compound  symmetry  case  theory  remark  result
spinel Mg2VO4  -  gallium dopant on a vanadium site, sublattice concentration 1/4  DFT-HSE06  -  total magnetization of the cell 2 μ_B; maximum local spin moment 0.938 μ_B
Ta2O5  Cmmm  Y substituting for Ta, 1 in 8  r2SCAN+D3(BJ)-ATM  -  total magnetization of the cell 2 μ_B; maximum local spin moment 0.342 μ_B
ScIn2AlN4  P2/m, monoclinic  carbon dopant on a nitrogen site (next to 2 Al, 3 In and 1 Sc), sublattice concentration 1/16  DFT (LDA)  doubtful  total magnetization of the cell 0.301 μ_B; maximum local spin moment 0.045 μ_B
L12-ordered CoPt3  -  hafnium dopant on a platinum site, sublattice concentration 1/24  r2SCAN+rVV10  doubtful  total magnetization of the cell 22.48 μ_B
hexagonal WO3  P6/mmm  Cu substituting for W, 11.1% Cu  LDA+U  doubtful: the moment doesn't fit the electron count, so bands are partly filled on this k-mesh  total magnetization of the cell 3.877 μ_B; maximum local spin moment 0.980 μ_B
CaCuW2O8  P-1  neutral H interstitial, 36-atom cell  SOGGA  doubtful: the run may have ended in a false, metastable or unconverged electronic or spin state  total magnetization of the cell 0.001 μ_B; maximum local spin moment 0.000 μ_B
orthorhombic magnesium silicon nitride  -  antimony dopant on a magnesium site, 25% Sb-doped  DFT-PBEsol  doubtful: the moment doesn't fit the electron count, so bands are partly filled on this k-mesh  total magnetization of the cell 0.893 μ_B; maximum local spin moment 0.122 μ_B
InAl6P4As3  R3m  neutral As vacancy (site 3 of 3), 42-atom cell  DFT-PBEsol  doubtful: it relaxed to a cell whose proportions differ from the given one's by over 8%  total magnetization of the cell 0.624 μ_B; maximum local spin moment 0.055 μ_B
ZnTiNb2O8  P2, monoclinic  neutral vacancy on the niobium sublattice (4-fold site), cell size N_atoms = 24  r2SCAN+rVV10  -  total magnetization of the cell 5 μ_B; maximum local spin moment 1.000 μ_B
ZrFe4Au  F-43m, cubic  -  DFT-HSE06  -  total magnetization of the cell 40.61 μ_B; maximum local spin moment 2.974 μ_B
beta-tin tetraborate  -  zinc dopant on a boron site (site 1 of 2), sublattice concentration 1/16  DFT-PBEsol  doubtful: the cell isn't fully relaxed  total magnetization of the cell 0.559 μ_B; maximum local spin moment 0.075 μ_B
LaAuO3  P21/m, monoclinic  zinc dopant on a gold site, sublattice concentration 1/6  DFT-r2SCAN  -  total magnetization of the cell 1 μ_B; maximum local spin moment 0.238 μ_B
Mg2CuAs2O8  P-1, triclinic  neutral vacancy on the oxygen sublattice (site 1 of 4), cell size N_atoms = 26  PBEsol+U+D3(BJ)  -  total magnetization of the cell 0.000 μ_B; maximum local spin moment 0.000 μ_B
InGa2AlSe4  P3m1, trigonal  zinc dopant on an aluminum site (next to 1 In and 3 Se), sublattice concentration 1/6  r2SCAN+D3(BJ)  doubtful  total magnetization of the cell 0.125 μ_B; maximum local spin moment 0.014 μ_B
Ac2MnNiO6  C2/m, monoclinic  neutral nickel on the manganese site, cell size N_atoms = 40  DFT-r2SCAN  -  total magnetization of the cell 17 μ_B; maximum local spin moment 2.794 μ_B
copper(II) tantalate  Imm2, orthorhombic  niobium dopant on a tantalum site, sublattice concentration 1/8  r2SCAN+rVV10  -  total magnetization of the cell 4 μ_B; maximum local spin moment 0.671 μ_B